Computed values

formula; space group; functional; quadrupole coupling size (Zr) [MHz]; highest NQR line (Zr) [MHz]
HfZrNi2; Amm2; r2SCAN meta-GGA; 11.7; 3.15